First-principles data

cubic LaFeO3 in Pm-3m was studied in hybrid DFT (HSE06) (remark: doubtful), where its theoretical band gap equals 1.19 eV.